Calculated properties

| Crystal | Symmetry | Method | Result |
|---|---|---|---|
| Ag-Zn-Ga compound Ag3Zn3Ga | P-1, no. 2 | r2SCAN meta-GGA | electron occupation of the 4p subshell per gallium atom 2.9; DOS-weighted average of E − E_F over occupied Ga 4p states -3.67 eV |
| gadolinium molybdenum oxide Gd2Mo2O7 | I4_1/a, no. 88 | r2SCAN+U | electron occupation of the 2p subshell per oxygen atom 4.9; occupied O 2p band center relative to the valence band maximum -4.03 eV |
| La-Rh-Al compound La2Rh3Al9 | C2/c, no. 15 | r2SCAN meta-GGA | electron occupation of the 5d subshell per lanthanum atom 2.6; DOS-weighted average of E − E_F over occupied La 5d states -2.25 eV; electron occupation of the 4f subshell per lanthanum atom 0.2; DOS-weighted average of E − E_F over occupied La 4f states -1.69 eV; electron occupation of the 4d subshell per rhodium atom 8.4; DOS-weighted average of E − E_F over occupied Rh 4d states -2.72 eV |
| NpSbTe4 | C2/m | r2SCAN+rVV10 | electron occupation of the 5s subshell per tellurium atom 1.8; DOS-weighted average of E − E_F over occupied Te 5s states -10.33 eV; electron occupation of the 5p subshell per tellurium atom 4.2; DOS-weighted average of E − E_F over occupied Te 5p states -1.82 eV |
| C19H15FO2 | P-1, no. 2 | r2SCAN+rVV10 | electron occupation of the 2p subshell per carbon atom 2.8; occupied C 2p band center relative to the valence band maximum -4.80 eV; electron occupation of the 1s subshell per hydrogen atom 0.7; occupied H 1s band center relative to the valence band maximum -5.69 eV; electron occupation of the 2p subshell per oxygen atom 4.6; occupied O 2p band center relative to the valence band maximum -4.63 eV |
| TlNdP2S7 | P2_1/c, no. 14 | r2SCAN+rVV10 | electron occupation of the 6s subshell per thallium atom 2.0; occupied Tl 6s band center relative to the valence band maximum -3.66 eV; electron occupation of the 6p subshell per thallium atom 0.8; electron occupation of the 5d subshell per neodymium atom 1.8; electron occupation of the 3p subshell per phosphorus atom 2.8; electron occupation of the 3p subshell per sulfur atom 4.5 |
| K2Sc2ZrS6 | C2/m | r2SCAN+rVV10 | electron occupation of the 3p subshell per potassium atom 6.0; occupied K 3p band center relative to the valence band maximum -13.15 eV; electron occupation of the 3d subshell per scandium atom 1.6; electron occupation of the 4d subshell per zirconium atom 2.5; electron occupation of the 3p subshell per sulfur atom 4.9; occupied S 3p band center relative to the valence band maximum -2.00 eV |
| Sr-Mg-Pd-Al compound Sr2MgPd2Al | Ibam, no. 72 | r2SCAN meta-GGA | electron occupation of the 4d subshell per palladium atom 9.6; DOS-weighted average of E − E_F over occupied Pd 4d states -3.25 eV; electron occupation of the 3p subshell per aluminum atom 2.4; DOS-weighted average of E − E_F over occupied Al 3p states -2.96 eV |
| Y5Sb4As | I4/mmm | r2SCAN+rVV10 | electron occupation of the 4d subshell per yttrium atom 2.0; electron occupation of the 5s subshell per antimony atom 1.5; DOS-weighted average of E − E_F over occupied Sb 5s states -9.10 eV; electron occupation of the 5p subshell per antimony atom 3.9; DOS-weighted average of E − E_F over occupied Sb 5p states -2.24 eV; electron occupation of the 4s subshell per arsenic atom 1.6 |
| barium platinum phosphide Ba2PtP3 | P2_1/c, no. 14 | r2SCAN+rVV10 | electron occupation of the 5p subshell per barium atom 6.0; DOS-weighted average of E − E_F over occupied Ba 5p states -13.58 eV; electron occupation of the 5d subshell per platinum atom 9.1; DOS-weighted average of E − E_F over occupied Pt 5d states -3.59 eV; electron occupation of the 3p subshell per phosphorus atom 4.0; DOS-weighted average of E − E_F over occupied P 3p states -3.59 eV |
| La3Cu3Al8 | Immm | r2SCAN meta-GGA | electron occupation of the 3p subshell per aluminum atom 2.2; DOS-weighted average of E − E_F over occupied Al 3p states -2.89 eV |
| thallium borohydride | F-43m, no. 216 | r2SCAN meta-GGA | electron occupation of the 6s subshell per thallium atom 2.0; occupied Tl 6s band center relative to the valence band maximum -2.39 eV; electron occupation of the 6p subshell per thallium atom 0.4; occupied Tl 6p band center relative to the valence band maximum -3.25 eV; electron occupation of the 2p subshell per boron atom 2.8; occupied B 2p band center relative to the valence band maximum -1.66 eV |